Computed values

## monoclinic Zr10AgAu in C2/m
HSE06 results
formation energy: 0.00 eV/atom

## AgIn5 in P4/mmm
HSE06 results
volume: 24.8 Å³/atom

## triclinic Mg6SO3Se2 in P1, biaxially strained by +2% in the (100) plane
optB88-vdW results
computed band gap: 1.59 eV

## rutile SnO2 in P42/mnm, +2.4% uniaxial strain along [100]
PBEsol results
energy relative to the unstrained cell: 2.421 meV/atom
uniaxial stress, positive in tension: 2.709 GPa

## Ca2NI in P63/mmc
HSE06 results
computed band gap: 3.44 eV

## tetragonal Pd2CuAl3 in P4/mmm
r2SCAN results
resistivity times mean free path, ρλ (along c): 13.64 10⁻¹⁶ Ω m²

## VIr2Zn in P4/mmm
HSE06 results
density of states within about 0.2 eV of the Fermi level: 0.476 states/eV per atom
mean Fermi velocity: 6.142 10⁵ m/s
shear modulus (Hill average): 98.27 GPa
Young's modulus (Hill average): 258.2 GPa
elastic constant C11: 382.8 GPa
elastic constant C12: 135.8 GPa

## tetragonal CdZn2S3 in I-4m2
vdW-DF-cx results
volume: 21.7 Å³/atom

## TaV3Pt4Al4 in P-43m
HISS results
mean electron effective mass: 0.47 m_e

## orthorhombic CaLaNi2Si4 in Amm2, under 4 GPa
vdW-DF-cx results
density of states within about 0.2 eV of the Fermi level: 0.416 states/eV per atom

## triclinic KB3S5 in P1, uniaxial strain ∥ [010]: -2.4%
LDA results
computed smallest direct gap: 2.436 eV

## tetragonal Au5InP in P4/mmm
HSE12+SOC results
computed band gap: 0.00 eV

## hexagonal ZrAuGa in P6_3mc
r²SCAN-L results
density of states within about 0.2 eV of the Fermi level: 0.314 states/eV per atom

## rhombohedral Ag2CdGeCl6 in R3, same cell size and shape as Ag2PbGeCl6
r2SCAN results
remark: without LO-TO splitting
highest zone-center phonon frequency: 245 cm-1

## LaRhGa3 in I4mm
r2SCAN results
density: 7.578 g/cm³
mean distance to the nearest neighbour: 2.617 Å
lattice constant a: 4.332 Å
lattice constant c: 10.53 Å
mean distance from the Ga site to its first shell of neighbours: 2.611 Å

## tetragonal Hf4GaPb in I422, same cell size and shape as Hf4AlPb
HSE06 results
lowest optical phonon at the zone centre (negative if imaginary): 50.87 cm⁻¹